First-principles data

compound & space group & system & theory & remark & defect formation energy E^f for a mid-gap Fermi level [eV] \\
\hline
trigonal CaZn$_{2}$As$_{2}$ & P$\bar{3}$m1, #164 & calcium-site ytterbium, under the most favorable growth conditions for the defect & r2SCAN with HSE06 band edges & - & -0.12 \\
stannite-type Cu$_{2}$CdSnTe$_{4}$ & - & hydrogen in an interstitial position, under the most favorable growth conditions for the defect & r2SCAN+rVV10 with HSE06 band edges & - & 1.71 \\
tetragonal Li$_{5}$La$_{5}$Si$_{4}$N$_{12}$ & P$\bar{4}$b2, #117 & lanthanum-site magnesium, Wyckoff 2d, x = 0, y = 0.5, z = 0.5, most favourable chemical potentials for this defect & r2SCAN with HSE06 band edges & further charges may be stable & 1.76 \\
cubic MgCd$_{3}$Se$_{4}$ & P$\bar{4}$3m, #215 & selenium self-interstitial, under the most favorable growth conditions for the defect & r2SCAN+rVV10 with HSE06 band edges & - & 1.61 \\
chalcopyrite Ga$_{2}$SbAs & - & antimony on the arsenic site, under the most favorable growth conditions for the defect & r2SCAN+rVV10 with HSE06 band edges & - & 0.14 \\
monoclinic Na$_{2}$Te$_{2}$O$_{5}$ & C2/c, #15 & oxygen-site carbon, 8f (0.15, 0.5, 0.25), growth conditions giving the lowest defect formation energy & r2SCAN with HSE06 band edges & further charges may be stable & 4.08 \\
C7H10Al3FNO12P3 & P-1 & F vacancy, in equilibrium with the phases into which the crystal would decompose & r2SCAN+rVV10 with HSE06 band edges & further charges may be stable & -0.20 \\
2H-WSe$_{2}$ & P6$_{3}$/mmc, #194 & carbon in an interstitial position, under the most favorable growth conditions for the defect & r2SCAN+rVV10 with HSE06 band edges & - & 3.50 \\